We ran r²SCAN+rVV10 on tetragonal Ta2Ni(101) on cubic CaS(100) (remark: this method failed a lab check: work of separation) and found that its interface separation energy is 1.56 J m⁻².
We ran r²SCAN+rVV10 on orthorhombic ZnGeN2(100) on hexagonal MoTe2(0001) and found that its interface separation energy is 0.500 J m⁻², its d_min (film–substrate) is 3.15 angstrom and its interface dipole Δ is 0.374 eV.
We ran r²SCAN+rVV10 on fluorite-type NiSi2(111) on cubic BAs(111)B, coincidence cell 2 (remark: this method failed a lab check: work of separation) and found that its interface separation energy is 1.85 J m⁻².
When Re(0001) on TaC(001) is calculated with r²SCAN+rVV10, the work of interfacial separation per unit area is 3.70 J m⁻², the work of adhesion Wad (at most 2γ_metal) is 3.70 J m⁻², the wetting angle θ is 81.1 ° and the equilibrium interfacial distance d0 is 1.64 angstrom.
We ran r²SCAN+rVV10 on cubic Gd2O3(110) on cubic Y2O3(110) and found that its interface separation energy is 3.05 J m⁻², its d_min (film–substrate) is 2.25 angstrom and its interface dipole Δ is -0.244 eV.
When F-43m ZnSe(100) on R-3m NaHoS2(10-14) is calculated with r²SCAN+rVV10, the interface separation energy is 0.807 J m⁻², the d_min (film–substrate) is 2.37 angstrom and the interface dipole Δ is 0.950 eV.
When hexagonal Ru(10-11) on cubic SrO(100) is calculated with r²SCAN+rVV10 (remark: this method failed a lab check: work of separation), the interface separation energy is 1.06 J m⁻².
We ran r²SCAN+rVV10 on Fm-3m KF(100) on F-43m AlAs(100) and found that its interface separation energy is 0.622 J m⁻², its d_min (film–substrate) is 1.74 angstrom and its interface dipole Δ is -1.72 eV.
When cubic CaS(100) on tetragonal Cu2CdGeSe4(001) is calculated with r²SCAN+rVV10, the interface separation energy is 0.677 J m⁻², the d_min (film–substrate) is 2.27 angstrom and the interface dipole Δ is -0.835 eV.
When cubic SrCl2(111) on tetragonal KInTe2(100) is calculated with r²SCAN+rVV10, the interface separation energy is 0.203 J m⁻², the d_min (film–substrate) is 3.07 angstrom and the interface dipole Δ is -0.129 eV.
When hexagonal CdSe(10-10) on tetragonal Ag4SiO4(101) is calculated with r²SCAN+rVV10, the interface separation energy is 0.994 J m⁻², the d_min (film–substrate) is 2.22 angstrom and the interface dipole Δ is 0.137 eV.
When CuZn(110) on TaN-ended Ta2N(−12−11) is calculated with r²SCAN+rVV10, the work of interfacial separation per unit area is 3.08 J m⁻², the work of adhesion Wad (at most 2γ_metal) is 3.08 J m⁻², the wetting angle θ is 24.5 ° and the equilibrium interfacial distance d0 is 2.09 angstrom.
We ran r²SCAN+rVV10 on Pt3Sn(111) on MoN(10−11) (δ-MoN structure) and found that its work of interfacial separation per unit area is 2.74 J m⁻², its work of adhesion Wad (at most 2γ_metal) is 2.74 J m⁻² and its equilibrium interfacial distance d0 is 2.10 angstrom.
When cubic CuBr(110) on orthorhombic ScAlO3(100) is calculated with r²SCAN+rVV10, the interface separation energy is 0.751 J m⁻², the d_min (film–substrate) is 1.87 angstrom and the interface dipole Δ is 1.23 eV.
We ran r²SCAN+rVV10 on SiO2(101) (I-42d) on orthorhombic CsS(011) and found that its interface separation energy is 0.0814 J m⁻², its d_min (film–substrate) is 2.11 angstrom and its interface dipole Δ is 0.738 eV.
We ran r²SCAN+rVV10 on cubic TaIr3(100) on zinc-blende BeTe(100), coincidence cell 2 (remark: this method failed a lab check: work of separation) and found that its interface separation energy is 3.11 J m⁻².